Simulation summary

According to rMS-RPBEl, the (10-11) surface plane of MnNiSe3 [R-3] (10.1 Å film) (remark: doubtful: it includes the strain energy of another functional's geometry) has a surface energy γ of 0.50 J m-2.
According to HSEsol+SOC, the (100) surface of KHg2AlS4 [I222] (12.8 Å film) (remark: doubtful: it includes the strain energy of another functional's geometry) has a surface energy γ of 0.44 J m-2.
According to mBEEF, the (100) surface plane of Au4AgSn [C2/m] (9.6 Å film) (remark: doubtful: it includes the strain energy of another functional's geometry) has a surface energy γ of 0.56 J m-2.
At the r2SCAN level, the (11-20) surface of MgSc4AgZn2 [R-3m] (9.6 Å film) shows a surface energy γ of 1.32 J m-2.
At the SCAN+rVV10 level, the (010) surface plane of YCuO3 [Pbcm] (12.1 Å film) (remark: doubtful: it includes the strain energy of another functional's geometry) shows a surface energy γ of 1.37 J m-2.
At the optB88-vdW level, the (110) surface plane of Ca2YAg [P4mm] (5.2 Å film) (remark: doubtful: it includes the strain energy of another functional's geometry) shows a surface energy γ of 0.68 J m-2.
According to HSE06, the (11-20) surface of ZrNiSi [P63mc] (6.0 Å film) (remark: doubtful: it includes the strain energy of another functional's geometry) has a surface energy γ of 2.36 J m-2.
At the PET-OMat-S (machine-learned potential) level, the (100) surface plane of La3PdGe3 [Imm2] (10.6 Å film) shows a surface energy γ of 0.86 J m-2.
At the r2SCAN level, the (110) surface of Co4Ni3 [Immm] (8.0 Å film) shows a surface energy γ of 2.25 J m-2.
At the HSE06 level, the (110) surface plane of IrRh [Pmmn] (4.4 Å film) (remark: doubtful: it includes the strain energy of another functional's geometry) shows a surface energy γ of 2.51 J m-2.
At the r2SCAN+D3(BJ)-ATM+SOC level, the (010) surface plane of Cu2HgGeSSe3 [Cm] (8.0 Å film) (remark: doubtful: it includes the strain energy of another functional's geometry) shows a surface energy γ of 0.57 J m-2.
At the r2SCAN+SOC level, the (11-20) surface of PdSn [P63/mmc] (6.1 Å film) (remark: doubtful: it includes the strain energy of another functional's geometry) shows a surface energy γ of 1.02 J m-2.
At the r2SCAN level, the (11-20) surface plane of SrHSBr [P63mc] (4.7 Å film) shows a surface energy γ of 0.30 J m-2.
According to WC, the (001) surface plane of ScHfAg [Pnma] (6.0 Å film) (remark: doubtful: it includes the strain energy of another functional's geometry) has a surface energy γ of 2.17 J m-2.
According to SevenNet-0 (machine-learned potential), the (010) surface plane of Sr2Sc2O5 [C2/m] (8.2 Å film) has a surface energy γ of 0.90 J m-2.
At the rVV10 level, the (110) surface of Y3PdCu2 [P4/mmm] (9.7 Å film) (remark: doubtful: it includes the strain energy of another functional's geometry) shows a surface energy γ of 1.20 J m-2.
At the SevenNet-0 (machine-learned potential) level, the (110) surface plane of RhCoZnSn [F-43m] (4.3 Å film) shows a surface energy γ of 1.12 J m-2.
According to rVV10, the (100) surface of MgPt2Si2 [C2/m] (9.9 Å film) (remark: doubtful: it includes the strain energy of another functional's geometry) has a surface energy γ of 1.35 J m-2.
At the r2SCAN+SOC level, the (110) surface plane of ZrIr2Zn [Fm-3m] (4.4 Å film) shows a surface energy γ of 1.91 J m-2.
At the PBEsol level, the (001) surface plane of NaCl-type indium(II) selenide (11.6 Å film) shows a surface energy γ of 0.25 J m-2.
At the r2SCAN level, the (100) surface of Ga4GeSb2Te [I-42m] (6.0 Å film) shows a surface energy γ of 0.66 J m-2.
According to HSE06, the (100) surface plane of La3Cu [Pnma] (7.0 Å film) (remark: doubtful: it includes the strain energy of another functional's geometry) has a surface energy γ of 0.80 J m-2.
According to HISS+SOC, the (010) surface of Au3Sb2 [Pbam] (12.6 Å film) (remark: doubtful: it includes the strain energy of another functional's geometry) has a surface energy γ of 0.48 J m-2.
At the LDA level, the (110) surface plane of Au2AgAl [P4/mmm] (8.7 Å film) (remark: doubtful: it includes the strain energy of another functional's geometry) shows a surface energy γ of 1.19 J m-2.
According to r2SCAN, the (11-20) surface plane of Sc2TeSe [P63/mmc] (7.8 Å film) has a surface energy γ of 0.88 J m-2.
At the PBEsol level, the (010) surface plane of ZnGePAs [Cc] (3.9 Å film) shows a surface energy γ of 0.64 J m-2.
According to vdW-DF3-opt2, the (0001) surface plane of Pt4B [R-3m] (21.0 Å film) (remark: doubtful: it includes the strain energy of another functional's geometry) has a surface energy γ of 1.58 J m-2.
At the HISS+SOC level, the (100) surface plane of Ag2Sn [I4/mmm] (3.6 Å film) (remark: doubtful: it includes the strain energy of another functional's geometry) shows a surface energy γ of 0.69 J m-2.
According to PBEsol, the (110) surface plane of CaYAuSn [F-43m] (12.9 Å film) has a surface energy γ of 0.77 J m-2.
According to MACE-MPA-0+D3(BJ) (machine-learned potential), the (010) surface plane of MgZn3O4 [P21/m] (7.5 Å film) has a surface energy γ of 2.02 J m-2.
According to r2SCAN, the (11-20) surface plane of Cs5CuSb2 [R-3m] (15.9 Å film) has a surface energy γ of 0.26 J m-2.
At the vdW-DF2 level, the (001) surface plane of Cu3ZnAl2 [Imma] (18.8 Å film) (remark: doubtful: it includes the strain energy of another functional's geometry) shows a surface energy γ of 0.29 J m-2.